First-principles data

* the transition state of the gas-phase abstraction MoI4 + H → MoI3 + HI, quartet path: ωB97X-D3(BJ) imaginary frequency magnitude 127 cm^-1, d(Mo–H) of the additional bond between the reactants 1.84 Å, Mayer bond order (MBO) of the additional Mo–H bond linking the reactants 0.42, overall charge on the first reactant's atoms by Hirshfeld (stockholder) partitioning -0.02 e, integrated spin density on the atoms of reactant 1 2.93
* clean monoclinic ZrO$_2$($\bar{1}$11) surface, recoil ejection of O from the surface, 1.33 nm² slab at 0 K, outermost O with 2 bonds to substrate Zr, launched at 10.6 eV along the outward normal, single run: r2SCAN molecular dynamics O restoring force (t = 56.7 fs) 0.52 eV/Å, O restoring force (t = 69.41 fs) 0.31 eV/Å
* MoO$_2$(CH$_3$)Cl(ads) on Mo(110): RPBE//rev-vdW-DF2 (remark: the same calculation in rev-vdW-DF2 missed its lab check) ΔE$_{form}$, energy zero set by solid Mo and CH$_4$, HCl, H$_2$O and H$_2$ gases -1.69 eV
* W(CO)6 adsorbed on W(110): r2SCAN+rVV10//rev-vdW-DF2 (remark: the same calculation in rev-vdW-DF2 missed its lab check) adsorption energy (negative values indicate binding) -0.55 eV, formation energy (reference phases: W(s), CH$_4$(g), H$_2$O(g), H$_2$(g)) 12.79 eV
* a free-standing (111) film of 5 cation layers cut from polar orthorhombic (Pca21) HfO2, polar axis c, with 4 H2O taken up on each face and 1 × (H⁺ taken off on the positive face and H⁺ added on the negative face) per 45 Å² cell: one-shot HSE06 on r2SCAN+rVV10 orbitals and geometries (remark: not checked against measurements; the lowest empty level may be a vacuum state; some molecules are loosely bound and turn easily; sensitive to the arrangement of H; the k-mesh can miss a band edge) EA of the positively polarized surface 1.55 eV, E$_{vac}$ − E$_{CBM}$ at the negative polar face 0.55 eV, computed band gap (counting any surface states) 5.39 eV
* TMS-functionalized α-cristobalite SiO$_2$(101) with 2.4 O-TMS and 2.4 OH per nm², C atom (bonded to 3 H and Al; one of 2 alike) of intact adsorbed AlMe2(OiPr), at a coverage of 0.61/nm²: HSE06 ΔSCF on r2SCAN+rVV10 geometries (remark: its lab check passed, but had no case like this; one of several forms of this termination) binding energy E$_b$ of the carbon 1s level with respect to the vacuum level of the surface without adsorbates (calibrated to one measured line) 287.49 eV
* Si–O scission by HF(aq) + H$_3$O⁺(aq) in borosilicate glass modeled as the SiF$_3$–OB(OH)$_2$ cluster, 3 additional explicit water molecules, 1 M preassociated etchant, alternative associative pathway, not the lowest path found: PBE0-D3(BJ)/SMD//B3LYP-D4 (remark: this method missed its lab check) Gibbs energy of activation at 25 °C taken as the largest increase from the reactants or any preceding minimum 50.7 kJ/mol
* Si–Br bond cleavage in SiH$_3$-Br via acid hydrolysis with H$_3$O⁺ in water, 3 additional explicit water molecules, 1 M etchant, associative mechanism: ωB97M-V/C-PCM//B3LYP-D4 (remark: this method missed its lab check; rough, as its top isn't a saddle; probably too high, as the hydronium must stay beside the bond) Gibbs energy of activation at 25 °C taken as the largest increase from the reactants or any preceding minimum 64.8 kJ/mol, log10 of the Eyring rate constant per bond (s⁻¹) at 25 °C and 1 M etchant 1.4
* displacement of 3 H$_2$O from [Ba(H$_2$O)$_9$]²⁺(aq) by C$_2$H$_6$O$_7$P$_2$²⁻(aq) to form [Ba(C$_2$H$_6$O$_7$P$_2$)(H$_2$O)$_6$](aq), ligand, in any protonation state: 1-hydroxyethane-1,1-diphosphonate: ωB97M-V/C-PCM//B3LYP-D4 with no outer waters (remark: the same calculation in ωB97M-V/SMD missed its lab check) common logarithm of the equilibrium binding constant at 25 °C 13.6
* β-Si$_3$N$_4$ (space group P6$_3$/m), C-on-Si substitution adjacent to an Al-on-Si substitution, charge -1, atom: N with 1 C at 1.45 Å, 1 Si at 1.73 Å and 1 Al at 1.86 Å, 1.4 Å from the defect: r2SCAN ΔSCF (remark: such values missed their lab check) N 1s core-level shift relative to the same site in the perfect crystal -0.65 eV, N 1s BE shift referenced to the mean over N sites in the pristine host -0.95 eV, initial-state contribution to the N 1s core-level shift relative to the same site in the perfect crystal -0.59 eV, final-state relaxation contribution to the N 1s BE shift from the perfect-lattice value at the same site -0.06 eV
* 4H-SiC, $\mathrm{N_{i}}$ diffusion, path: the lowest for long-range travel within one plane, charge 0: r2SCAN meta-GGA (remark: a rival form or path lies close; the supercell may bias an open shell's anisotropy; not checked against measurements) biaxial strain sensitivity of the activation energy for migration, (001) plane, tension positive -48 meV/%, lower limit over orientations of the slope of hopping barrier versus tensile strain, uniaxial loading along [100] -84 meV/%, max. dE_m/dε over orientations (uniaxial stress ∥ [100], tensile ε > 0) 108 meV/%
* calcium and zirconium co-doped AlN, hexagonal BN-like polymorph with planarity enforced, 16.7% and 16.7% of cation sites respectively, zero pressure, one Al$_{32}$Ca$_8$Zr$_8$N$_{48}$ SQS: HSE06 on r2SCAN+rVV10 geometries (remark: not checked against measurements) valence band offset relative to the wurtzite phase (anion-aligned) 0.38 eV, conduction band minimum relative to that of the wurtzite phase, anion-aligned -0.55 eV